Relaxed structures from a DFT study of an O vacancy near the interface of Al2O3 on Si(001)

They can include metastable forms and reference structures, such as a clean host or a free molecule. Learned potentials proposed many of the starting structures, and made any amorphous part.

A periodic cell (Al108H8O185Si208, charge +2), relaxed in HSE06:
509
Lattice="10.8885 10.8885 0 -10.8885 10.8885 0 0.0498 0.3116 31.9149" pbc="T T T"
O -6.77 7.047 0.102
O 4.077 7.121 0.097
O 1.471 15.129 0.064
Si -2.331 2.565 0.414
Si -5.713 5.874 0.532
Si -4.817 10.398 0.529
Si 6.084 10.443 0.457
Si 0.268 16.187 0.541
Si 2.603 3.263 0.613
Si 0.276 5.385 0.556
Si 5.154 5.97 0.566
Si 7.797 8.778 0.646
Si -2.488 13.478 0.558
Si -0.086 0.366 0.72
Si -7.757 8.23 0.654
Si 3.093 8.295 0.681
Si -3.092 8.754 0.673
Si -0.162 11.351 0.673
Si 2.582 14.075 0.703
Si 6.964 12.277 1.728
Si -4.028 6.95 1.835
Si 1.46 7.008 1.823
Si -3.973 12.222 1.843
Si 1.438 17.867 1.77
Si 1.502 1.592 1.919
Si -1.204 4.116 1.857
Si 6.853 7.006 1.857
Si -1.351 9.719 1.895
Si 9.531 9.701 1.926
Si -1.294 15.064 1.883
Si 4.122 4.383 1.972
Si -6.53 9.647 1.99
Si 4.363 9.716 1.962
Si 1.453 12.448 1.967
Si 4.141 15.221 1.977
Si -2.608 5.57 3.134
Si -5.347 13.729 3.132
Si 5.586 13.732 3.112
Si 0.073 8.336 3.183
Si -7.978 11.056 3.207
Si 2.884 11.058 3.221
Si -2.647 16.493 3.171
Si 0.097 19.2 3.174
Si 0.091 2.845 3.338
Si 2.741 5.675 3.33
Si 8.241 11.076 3.318
Si 0.033 13.755 3.33
Si 2.748 16.561 3.294
Si -5.299 8.244 3.372
Si 5.573 8.304 3.36
Si -2.643 11.035 3.363
Si -3.971 4.212 4.52
Si -1.282 6.952 4.549
Si -9.423 9.697 4.531
Si 1.47 9.688 4.549
Si -4.009 15.119 4.53
Si -6.688 12.434 4.592
Si 4.215 12.438 4.571
Si 1.419 15.152 4.63
Si -1.285 17.857 4.558
Si -1.277 1.508 4.68
Si 1.429 4.26 4.661
Si -6.743 6.955 4.67
Si 4.15 6.986 4.672
Si -3.97 9.637 4.698
Si 6.913 9.685 4.683
Si -1.289 12.401 4.693
Si -5.345 5.558 5.933
Si 2.82 13.777 5.941
Si -5.359 16.464 5.944
Si -2.65 2.902 5.978
Si 2.817 2.878 5.969
Si 0.057 5.622 5.981
Si -2.603 8.279 6.002
Si -8.096 8.352 5.969
Si 2.785 8.351 5.987
Si -10.773 11.018 5.959
Si -5.359 11.049 5.983
Si 0.114 11.023 5.962
Si 5.523 11.066 5.987
Si -2.672 13.793 5.975
Si 0.059 16.512 5.971
Si -2.605 19.2 5.988
Si 1.449 1.509 7.327
Si 4.171 4.24 7.321
Si -1.295 4.256 7.344
Si -4.003 6.924 7.325
Si 6.887 6.946 7.317
Si 1.434 6.977 7.341
Si -6.74 9.696 7.338
Si -1.242 9.669 7.328
Si 4.15 9.702 7.341
Si -4.007 12.416 7.346
Si 1.46 12.402 7.314
Si 6.888 12.421 7.348
Si -1.299 15.148 7.331
Si 4.177 15.12 7.31
Si 1.434 17.872 7.328
Si -1.245 20.567 7.333
Si 0.068 2.869 8.685
Si -2.65 5.599 8.716
Si 2.811 5.599 8.679
Si -5.368 8.311 8.675
Si 0.087 8.333 8.712
Si 5.52 8.318 8.678
Si -8.101 11.037 8.707
Si -2.618 11.038 8.676
Si 2.788 11.043 8.707
Si 8.271 11.043 8.684
Si -5.379 13.779 8.695
Si 0.07 13.76 8.67
Si 5.512 13.78 8.696
Si -2.648 16.496 8.703
Si 2.817 16.491 8.664
Si 0.088 19.222 8.707
Si 1.436 4.239 10.027
Si -3.987 9.673 10.026
Si 6.901 9.676 10.031
Si -6.739 12.41 10.034
Si 4.154 12.408 10.035
Si 1.439 15.129 10.013
Si -1.291 17.88 10.046
Si -1.286 1.515 10.082
Si -4.013 4.238 10.065
Si -6.721 6.95 10.056
Si -1.293 6.99 10.051
Si 4.169 6.951 10.056
Si -9.464 9.686 10.088
Si 1.426 9.688 10.086
Si -1.283 12.402 10.069
Si -4.01 15.13 10.054
Si -2.685 2.865 11.437
Si -5.329 5.62 11.438
Si 0.072 5.618 11.366
Si -8.098 8.301 11.414
Si -2.65 8.33 11.439
Si 2.789 8.301 11.412
Si -5.337 11.069 11.354
Si 5.552 11.069 11.362
Si -8.117 13.744 11.389
Si 2.772 13.747 11.382
Si -2.681 13.753 11.424
Si -5.327 16.505 11.432
Si 0.077 16.506 11.358
Si -2.651 19.215 11.436
Si -10.833 11.035 11.473
Si 0.054 11.038 11.467
Si -1.326 4.299 12.702
Si -6.679 9.697 12.665
Si 4.209 9.689 12.665
Si -6.702 15.078 12.691
Si 4.184 15.077 12.692
Si -1.321 15.184 12.692
Si 1.422 1.529 12.811
Si 1.405 6.942 12.775
Si -1.343 9.697 12.847
Si 9.541 9.691 12.845
Si -4.034 12.382 12.822
Si 1.424 12.416 12.804
Si 6.853 12.382 12.833
Si 1.405 17.829 12.774
Si -3.964 17.854 12.846
Si -3.966 6.975 12.85
Si 2.84 5.524 14.006
Si 2.877 10.994 14.049
Si 2.842 16.415 14.008
Si -0.039 2.946 14.063
Si -5.345 8.431 14.104
Si 5.538 8.413 14.1
Si -8.009 11 14.055
Si -0.032 13.835 14.056
Si -2.592 5.58 14.221
Si 0.012 8.286 14.159
Si -5.414 13.759 14.162
Si 5.471 13.763 14.169
Si -2.589 16.456 14.216
Si 0.003 19.167 14.156
Si -2.723 11.048 14.272
Si 8.166 11.04 14.274
Si -6.721 6.978 15.263
Si 4.168 6.961 15.27
Si -9.431 9.675 15.345
Si 1.453 4.199 15.358
Si 1.473 9.667 15.359
Si 1.455 15.086 15.357
Si -1.386 1.66 15.529
Si -4.034 4.211 15.533
Si 4.103 12.372 15.544
Si -1.378 12.549 15.522
Si -4.025 15.082 15.528
Si -6.781 12.384 15.551
Si -1.281 6.961 15.672
Si -4.113 9.705 15.715
Si 6.775 9.683 15.701
Si -1.28 17.832 15.672
Si -10.404 11.499 16.389
Si 0.484 11.49 16.385
Si 2.165 2.3 16.574
Si -5.175 5.92 16.647
Si 5.704 5.879 16.649
Si 2.695 8.13 16.631
Si 2.161 13.178 16.558
Si 2.674 19.026 16.609
Si 0.524 5.821 16.742
Si 0.525 16.694 16.755
Si -2.906 8.123 17.026
Si -2.926 18.975 17.009
Si -5.298 11.348 17.094
Si 5.581 11.312 17.073
Si -2.916 13.617 17.059
Si 7.944 13.613 17.052
O 1.573 17.909 17.144
O 1.578 7.023 17.155
O -4.035 6.939 17.298
O -4.043 17.791 17.277
O -3.921 12.284 17.526
O 6.929 12.284 17.494
H 4.943 5.303 17.776
O -7.329 8.727 17.811
O 3.596 8.689 17.835
H -10.71 11.19 17.816
H 0.182 11.205 17.819
H 4.942 16.249 17.774
O 2.166 2.37 18.241
O 0.422 5.061 18.191
O 2.165 13.237 18.225
O 0.437 15.933 18.207
O 8.48 8.724 18.393
O -2.367 8.766 18.399
O -2.634 3.309 18.506
O -2.586 14.221 18.5
O 5.193 11.24 18.726
O -5.725 11.319 18.73
Al 1.014 3.648 19.236
Al 1.047 14.5 19.241
O -9.452 10.045 19.319
O 1.462 10.02 19.304
Al 1.589 11.727 19.268
Al -9.325 11.756 19.283
Al -3.884 11.799 19.418
Al 6.972 11.76 19.382
Al 3.717 8.24 19.492
Al -7.217 8.275 19.464
O 8.73 11.457 19.524
O 0.283 2.074 19.641
O -2.129 11.503 19.637
O 2.484 15.539 19.616
O 2.429 4.681 19.66
O -5.53 7.595 19.66
O 5.416 7.58 19.695
O 0.331 12.926 19.692
Al 1.114 6.059 19.752
Al 1.125 16.909 19.767
O -3.004 5.606 19.852
Al -2.265 9.641 19.939
Al 8.587 9.605 19.908
O 5.425 15.547 19.851
O -5.59 15.62 19.894
O -3.011 16.462 19.937
Al -4.66 6.15 20.047
O 2.22 7.467 20.035
O 2.196 18.359 20.015
Al -3.341 3.775 20.148
O -0.232 7.221 20.1
O -0.238 18.052 20.119
Al -3.218 14.637 20.174
Al -4.67 17.004 20.16
O -4.017 10.171 20.284
O 6.551 13.144 20.336
O -4.316 13.203 20.347
Al 0.795 19.647 20.339
Al 0.83 8.778 20.376
O 6.887 10.162 20.356
Al -6.491 11.138 20.398
Al 4.424 11.088 20.422
Al -1.157 1.619 20.504
O 0.173 4.703 20.542
O 2.873 11.92 20.502
O -8.055 11.955 20.54
Al -1.059 12.474 20.649
Al 3.894 15.268 20.578
O 0.246 15.53 20.574
Al 3.812 4.455 20.659
Al -1.802 6.626 20.683
O -6.653 9.443 20.669
O 4.27 9.397 20.719
O -0.749 9.622 20.836
Al -1.8 17.492 20.761
O -0.804 20.422 20.793
Al -4.921 8.762 20.944
Al 6.004 8.715 21
O -2.845 8.108 21.083
O -2.88 18.951 21.131
O -1.866 3.122 21.167
O -1.824 14 21.216
O 4.097 13.876 21.644
O -6.785 13.94 21.681
O -4.766 6.552 21.804
O -0.39 0.834 21.879
O 6.069 6.554 21.912
O -5.715 11.646 21.925
O 5.215 11.589 21.946
O 3.409 16.326 22.011
Al -0.502 4.445 22.118
O 3.316 5.454 22.149
O -0.283 11.803 22.06
Al -8.088 12.827 22.076
Al 2.746 12.766 22.054
Al -5.068 13.409 22.099
Al 5.819 13.355 22.081
O -3.98 14.939 22.122
O 6.896 14.909 22.068
O 1.292 20.083 22.113
O -1.853 5.686 22.223
O 1.354 9.187 22.152
Al -0.454 15.268 22.16
O 1.453 3.124 22.288
O -1.785 16.573 22.306
O 1.48 13.984 22.394
Al -0.259 10.026 22.535
Al -0.371 20.849 22.487
O -4.759 9.155 22.712
Al 4.664 17.286 22.741
Al 4.594 6.421 22.845
O 6.232 9.123 22.776
Al -2.7 8.438 22.875
Al 8.145 8.431 22.931
Al -4.302 10.95 22.947
Al 6.666 10.915 22.9
O 7.359 12.535 22.938
Al -2.598 3.108 22.96
O -3.597 12.574 22.98
Al -2.598 14.008 23.03
Al 2.17 15.491 22.983
O 0.724 16.454 23.048
Al 2.078 4.582 23.098
Al -3.675 5.569 23.078
O 0.639 5.566 23.106
Al 0.319 1.74 23.183
O -6.935 7.878 23.207
O -0.92 8.309 23.206
Al -3.752 16.448 23.203
O -0.942 19.182 23.237
O 3.978 7.954 23.299
O -2.628 10.208 23.253
O 8.394 10.229 23.253
Al 2.384 19.516 23.318
O -0.823 3.095 23.43
Al 2.424 8.758 23.439
O 2.124 11.77 23.352
O -8.886 11.948 23.411
O -0.849 14.022 23.498
Al 0.381 12.644 23.563
Al -0.04 17.809 23.916
Al -0.019 6.995 23.978
O -3.269 7.156 23.952
O 5.289 13.595 23.977
O 5.485 16.425 24.003
O -5.747 13.6 24.058
O -5.509 16.395 24.09
O -3.274 18.065 24.067
Al -5.961 9.151 24.194
O 10.749 10.962 24.224
O -2.918 4.352 24.291
Al 4.972 9.177 24.308
O -0.225 10.839 24.262
O -2.981 15.235 24.371
O -7.728 9.745 24.487
O -5.268 10.825 24.511
O 5.787 10.81 24.528
O 2.975 14.984 24.453
O 1.444 18.647 24.539
O 2.779 3.958 24.587
O 1.456 7.821 24.613
O 3.235 9.794 24.673
Al 4.741 15.065 24.707
Al -1.843 10.5 24.823
Al 9.105 10.69 24.846
Al -6.31 15.059 24.825
Al -8.799 11.095 24.999
Al 2.188 11.294 25.094
Al -5.997 12.27 25.142
Al 5.102 12.287 25.097
O -0.653 16.999 25.347
O -0.675 6.191 25.396
O 1.049 12.87 25.367
Al -2.056 5.101 25.585
Al -3.553 7.715 25.624
O -5.262 8.281 25.597
Al -2.07 15.98 25.629
Al 7.352 7.774 25.748
O 5.63 8.278 25.721
O -2.37 9.053 25.69
O -7.695 12.337 25.666
O 3.475 12.431 25.7
O 8.371 9.362 25.777
Al 2.336 13.987 25.868
O 8.833 12.035 26.089
Al 2.164 3.007 26.163
O -2.471 11.496 26.168
Al 1.933 19.184 26.187
Al 1.894 8.33 26.279
O 0.676 1.885 26.416
O -9.426 10.066 26.386
O 1.443 10.142 26.434
O -3.174 6.148 26.462
O 4.519 15.22 26.484
O -3.169 17.048 26.498
O -5.18 12.852 26.625
O 5.904 12.893 26.571
O -6.445 15.297 26.599
O 1.854 15.728 26.617
O -0.995 4.171 26.69
O 1.735 4.824 26.693
O -1.061 15.122 26.832
O 3.436 18.285 26.758
Al 0.195 5.612 26.949
O 3.346 7.356 26.898
Al 0.256 16.552 26.902
Al -1 2.45 27.1
Al 3.411 16.552 27.071
O 0.741 18.31 27.137
Al -3.639 12.278 27.19
Al 7.43 12.352 27.156
Al 3.228 5.593 27.256
O 0.685 7.409 27.255
Al -2.718 9.817 27.32
Al -5.742 8.152 27.398
Al 5.038 8.058 27.452
Al 8.27 9.678 27.546
O -3.756 8.359 27.594
Al -10.396 11.047 27.57
O 7.276 8.271 27.734
Al 0.424 10.935 27.681
O 2.793 13.751 27.726
Al 4.759 13.752 27.678
O -7.973 13.724 27.791
Al -6.168 13.789 27.799
O -0.969 9.83 27.874
O -0.864 20.652 27.889
O 8.192 13.626 28.027
Al -1.275 13.881 28.017
Al -3.366 6.691 28.153
O -3.865 10.909 28.247
O 7.152 10.943 28.151
O -2.996 13.566 28.166
Al -3.28 17.479 28.233
O -5.247 6.574 28.297
O -0.283 12.449 28.315
O 5.594 6.571 28.356
Al -0.306 8.277 28.436
O -6.253 9.459 28.371
O 4.721 9.459 28.364
Al -0.207 19.029 28.439
O -0.53 1.427 28.542
O -1.468 17.844 28.619
O -1.65 7.23 28.692
O 0.499 16.102 28.681
O 4.474 12.26 28.802
Al 1.907 15.08 28.803
O 3.363 16.113 28.845
O 0.21 5.137 28.917
O 1.802 10.98 28.893
O -9.139 11.072 28.922
O 5.724 14.666 28.901
O -6.422 12.257 28.986
Al 2.736 12.445 28.963
Al -8.145 12.517 29.019
O -5.303 14.721 29.038
O 3.165 5.275 29.096
Al 5.506 10.777 29.09
O -2.866 5.299 29.238
Al -5.444 10.738 29.179
Al 7.448 14.547 29.325
O -2.911 16.119 29.318
Al 5.045 16.254 29.428
Al 4.945 5.428 29.512
Al -3.612 14.549 29.573
Al -1.063 16.323 29.642
Al 1.654 4.496 29.738
Al -1.234 5.856 29.702
O -1.013 14.406 29.694
O 0.572 8.627 29.822
O 0.744 19.392 29.765
O 1.5 2.681 29.935
O 1.653 13.603 29.859
Al 0.07 1.627 30.151
Al -0.027 12.988 30.165
Al -9.318 9.846 30.272
Al 1.415 9.978 30.339
O 5.828 10.91 30.791
O -2.88 3.231 30.892
O -5.098 10.819 30.877
O 0.425 11.344 31.02
O 5.595 16.378 31.039
O -10.366 11.071 31.128
O -5.322 16.454 31.091
H -2.621 8.71 31.2
H 8.291 8.704 31.188
O -3.344 14.054 31.183
O -0.568 16.904 31.19
O -0.671 6.123 31.288
O -8.07 9.55 31.367
O 2.64 9.609 31.445
H -7.434 13.893 31.408
H 3.421 13.752 31.524
O 1.572 4.695 31.639
O -0.927 1.906 31.747
O -1.071 12.891 31.883
